When Mg3Cd3Se5Te (P3m1, no. 156) is calculated with HSE06 hybrid DFT (remark: doubtful: it includes the strain energy of another functional's geometry), the formation energy is -1.04 eV/atom.

When CoV2Si2 (P4/mbm, no. 127) is calculated with SevenNet-0 (machine-learned potential), the formation energy is -0.51 eV/atom.

We ran vdW-DF-C09 on Mn2CuSnS4 (I-42m, no. 121) (remark: doubtful: it includes the strain energy of another functional's geometry) and found that its formation energy is -0.54 eV/atom.

We ran HSE06 hybrid DFT on Co4Pt5Cu (P4/mmm, no. 123) (remark: doubtful: it includes the strain energy of another functional's geometry) and found that its formation energy is -0.38 eV/atom.

We ran HSE06+D3(BJ) on VSnS3Se (P3m1, no. 156) and found that its formation energy is -0.55 eV/atom.

We ran SevenNet-0 (machine-learned potential) on NaUF6 (R-3, no. 148) and found that its formation energy is -3.29 eV/atom.

We ran PET-OMat-S (machine-learned potential) on Sc5PBi4 (Immm, no. 71) and found that its formation energy is -0.77 eV/atom.

We ran DFT-LDA on YBi (Pm-3m) and found that its formation energy is -0.74 eV/atom. Experiment gives YBi (NaCl type, Fm-3m) a formation enthalpy of -44 kcal/mol.

When CsCaSbCl6 (P312) is calculated with HSE06 hybrid DFT, the formation energy is -1.74 eV/atom.

When TaVIr6 (P-6m2, no. 187) is calculated with GGA-PBEsol, the formation energy is -0.57 eV/atom.

We ran HSE06+D3(BJ) on Ta2WS4Te2 (P3m1, no. 156) (remark: doubtful: it includes the strain energy of another functional's geometry) and found that its formation energy is -0.83 eV/atom.

We ran PET-OMAD-S (machine-learned potential) on Ag2InGaTe4 (I-42m, no. 121) and found that its formation energy is -0.20 eV/atom.

When Cu5Ni (P4/mmm, no. 123) is calculated with TM (remark: doubtful: it includes the strain energy of another functional's geometry), the formation energy is 0.01 eV/atom.

When Li3AgI4 (Pc, no. 7) is calculated with DFT-LDA (remark: doubtful: it includes the strain energy of another functional's geometry), the formation energy is -1.20 eV/atom.

We ran r2SCAN meta-GGA on K2MnFeC6N6 (Fm-3m) and found that its formation energy is -0.24 eV/atom.

We ran rev-vdW-DF2 on In3GaTeSe2S (P1) and found that its formation energy is -0.46 eV/atom.

We ran r2SCAN meta-GGA on CrCo2Ir2ZnGa2 (P4mm) and found that its formation energy is -0.24 eV/atom.

We ran r2SCAN meta-GGA on CuScS2 (P-4m2, no. 115) and found that its formation energy is -1.35 eV/atom.

We ran r2SCAN meta-GGA on InGa6Sb5As2 (R3m, no. 160) and found that its formation energy is -0.27 eV/atom.

When TaMo3S8 (Imm2, no. 44) is calculated with HSE06+D3(BJ) (remark: doubtful: it includes the strain energy of another functional's geometry), the formation energy is -1.10 eV/atom.

When V4PbC2As (P-6m2, no. 187) is calculated with r2SCAN-L, the formation energy is -0.40 eV/atom.

We ran GGA-PBEsol on LiBrI6 (R-3m) and found that its formation energy is -0.55 eV/atom.

We ran vdW-DF-C09 on RbAs4N3O6 (P6/mmm, no. 191) (remark: doubtful: it includes the strain energy of another functional's geometry) and found that its formation energy is -0.95 eV/atom.

We ran PET-OMat-S (machine-learned potential) on Sr6FeCoC8 (P-1, no. 2) and found that its formation energy is -0.02 eV/atom.

When PAsTe3 (P21/m, no. 11) is calculated with r2SCAN meta-GGA, the formation energy is 0.13 eV/atom.

We ran WC on ScPt2Ge (Cmcm, no. 63) (remark: doubtful: it includes the strain energy of another functional's geometry) and found that its formation energy is -1.01 eV/atom.

When BaSF (C2/m) is calculated with WC, the formation energy is -2.67 eV/atom.

We ran MACE-MPA-0 (machine-learned potential) on Ca2LiGa3Al4 (P-4m2) and found that its formation energy is -0.32 eV/atom.

When Hf2Au4Cd3 (P-3m1, no. 164) is calculated with LAK (remark: doubtful: it includes the strain energy of another functional's geometry), the formation energy is -0.22 eV/atom.

When CdZrN2 (I41/amd, no. 141) is calculated with PET-MAD-S 1.6 (machine-learned potential), the formation energy is -0.92 eV/atom.

When Cd3HgZn6S10 (Pm) is calculated with BLYP (remark: doubtful: it includes the strain energy of another functional's geometry), the formation energy is -0.69 eV/atom.

When RbLiCuSe2 (I-4m2) is calculated with RPA@r2SCAN (remark: doubtful: it includes the strain energy of another functional's geometry), the formation energy is -0.92 eV/atom.